Computed values

Task: estimate the DD-PBE0 on r2SCAN geometries result for an additional tin atom in the amorphous Al2O3 matrix (EF = Eg/2 above the VBM) (remark: not checked against measurements; a learned potential made the glass; this method may prefer other sites).
Answer: equilibrium charge state 2 e

Q: What does HSE06 on r2SCAN geometries give for an extra Ga atom in amorphous SiO2 of ordinary density, built by bond switching (Fermi level at mid-gap) (remark: not checked against measurements; the glass is a bond-switching model)?
A: The equilibrium charge state is 1 e.

Q: What does PBEsol on r2SCAN geometries give for Cd interstitial in hydrogenated amorphous silicon nitride (a-SiN:H, 20 at.% H) (EF = Eg/2 above the VBM) (remark: not checked against measurements; the glass is a bond-switching model; no lower charge was tried)?
A: The equilibrium charge state is 0.00 e.

Task: estimate the r2SCAN+rVV10 on r2SCAN geometries result for an additional copper atom in the amorphous HfSiO4 matrix (EF = Eg/2 above the VBM) (remark: not checked against measurements; a learned potential made the glass).
Answer: equilibrium charge state 1 e

Task: estimate the r2SCAN+rVV10 on r2SCAN geometries result for an additional molybdenum atom in the amorphous Al2O3 matrix (EF = Eg/2 above the VBM) (remark: not checked against measurements; a learned potential made the glass; a higher charge may be more stable).
Answer: equilibrium charge state 3 e

Q: What does r2SCAN give for an extra Al atom in hydrogenated amorphous silicon carbonitride (SiCN:H) with 39% H (Fermi level at mid-gap) (remark: not checked against measurements; the glass is a bond-switching model)?
A: The equilibrium charge state is 1 e.

Task: estimate the r2SCAN result for an extra Ga atom in amorphous Si2N2O (Fermi level at mid-gap) (remark: not checked against measurements; a learned potential made the glass; the guest binds to a flaw of the glass in some cells).
Answer: equilibrium charge state 1 e

Q: What does r2SCAN give for an additional barium atom in the amorphous Al2O3 matrix (EF = Eg/2 above the VBM) (remark: not checked against measurements; a learned potential made the glass)?
A: The equilibrium charge state is 2 e.

Task: estimate the r2SCAN+rVV10 on r2SCAN geometries result for an interstitial Ba atom in organosilicate glass (SiCOH) with CH3:Si = 1:1 (EF = Eg/2 above the VBM) (remark: not checked against measurements; the glass is a bond-switching model).
Answer: equilibrium charge state 2 e

Q: What does HSE06 on r2SCAN geometries give for one excess Cd atom in organosilicate low-k dielectric (SiCOH) with 1/4 of bridges as CH2 (EF = Eg/2 above the VBM) (remark: not checked against measurements; the glass is a bond-switching model; no lower charge was tried)?
A: The equilibrium charge state is 0.00 e.

Q: What does HSE06 on r2SCAN geometries give for an additional lanthanum atom in the amorphous InGaZnO4 matrix (EF = Eg/2 above the VBM) (remark: not checked against measurements; a learned potential made the glass)?
A: The equilibrium charge state is 3 e.

Q: What does HSE06 on r2SCAN geometries give for interstitial Ni at the As core of the 90° Shockley partial in GaAs in F-43m (Burgers vector 1/6⟨112⟩, line along ⟨110⟩, glide plane (111), core structure: glide set, with the double-period reconstruction, one defect per 16.0 Å of line) (remark: not checked against measurements)?
A: The thermodynamically stable defect charge state at the core, midgap Fermi level is -1 e, the most stable charge state in the bulk with the Fermi level at mid-gap is 0.00 e and the ε(+1/0) − E_VBM in the bulk is 0.60 eV.

Q: What does HSE06 on r2SCAN geometries give for an Ca atom dissolved interstitially in amorphous SiBCN with 8% H content (EF = Eg/2 above the VBM) (remark: not checked against measurements; the glass is a bond-switching model; no lower charge was tried; the guest binds to a flaw of the glass in some cells)?
A: The equilibrium charge state is 0.00 e.

Q: What does HSE06 on r2SCAN geometries give for interstitial Cu in a-Si:H with 10 at.% H (EF = Eg/2 above the VBM) (remark: not checked against measurements; a learned potential made the glass)?
A: The equilibrium charge state is 1 e.

Task: estimate the DD-PBE0 on r2SCAN geometries result for an additional ruthenium atom in the amorphous Si2N2O matrix (EF = Eg/2 above the VBM) (remark: not checked against measurements; a learned potential made the glass; no lower charge was tried; the guest binds to a flaw of the glass in some cells).
Answer: equilibrium charge state 0.00 e

Q: What does PBEsol on r2SCAN geometries give for an additional aluminum atom in the amorphous ZrSiO4 matrix (EF = Eg/2 above the VBM) (remark: not checked against measurements; a learned potential made the glass)?
A: The equilibrium charge state is 3 e.

Q: What does r2SCAN+rVV10 on r2SCAN geometries give for an additional strontium atom in the amorphous Al2O3 matrix (EF = Eg/2 above the VBM) (remark: not checked against measurements; a learned potential made the glass)?
A: The equilibrium charge state is 2 e.

Task: estimate the r2SCAN result for Sr interstitial in hydrogenated amorphous silicon nitride (a-SiN:H, 20 at.% H) (EF = Eg/2 above the VBM) (remark: not checked against measurements; the glass is a bond-switching model; no lower charge was tried; the guest binds to a flaw of the glass in some cells).
Answer: equilibrium charge state 0.00 e

Q: What does HSE06 on r2SCAN geometries give for Sb_Si at the 90° Shockley partial in silicon in Fd-3m (Burgers vector 1/6⟨112⟩, line along ⟨110⟩, glide plane (111), core structure: glide set, with the single-period reconstruction, one defect per 15.4 Å of line) (remark: not checked against measurements)?
A: The thermodynamically stable defect charge state at the core, midgap Fermi level is 1 e, the most stable charge state in the bulk with the Fermi level at mid-gap is 1 e, the ε(+1/0) − E_VBM,bulk at the core is 0.84 eV and the ε(0/-1) − E_VBM,bulk at the core is 0.91 eV.

Task: estimate the r2SCAN+rVV10 on r2SCAN geometries result for an additional lithium atom in the amorphous Na2Si2O5 matrix (EF = Eg/2 above the VBM) (remark: not checked against measurements; a learned potential made the glass).
Answer: equilibrium charge state 1 e

Q: What does r2SCAN give for an additional lithium atom in the amorphous Al3O3N matrix (EF = Eg/2 above the VBM) (remark: not checked against measurements; a learned potential made the glass)?
A: The equilibrium charge state is 1 e.

Task: estimate the r2SCAN+rVV10 on r2SCAN geometries result for an additional lithium atom in the amorphous In2O3 matrix (EF = Eg/2 above the VBM) (remark: not checked against measurements; a learned potential made the glass).
Answer: equilibrium charge state 1 e

Q: What does HSE06 on r2SCAN geometries give for oxygen on the nitrogen sublattice at a threading mixed dislocation with b = 1/3⟨11-23⟩ in aluminum nitride in P6_3mc (b = 1/3⟨11-23⟩, line direction [0001], slip plane (1-100), lowest-energy core found, one defect every 10.0 Å along the line) (remark: not checked against measurements)?
A: The thermodynamically stable defect charge state at the core, midgap Fermi level is 1 e, the most stable charge state in the bulk with the Fermi level at mid-gap is 1 e, the ε(+1/-1) − E_VBM,bulk at the core is 3.64 eV and the ε(+1/-1) − E_VBM in the bulk is 5.13 eV.

Task: estimate the r2SCAN+rVV10 on r2SCAN geometries result for an added potassium atom in amorphous SiO2 with OH/Si = 1/6 (EF = Eg/2 above the VBM) (remark: not checked against measurements; the glass is a bond-switching model).
Answer: equilibrium charge state 1 e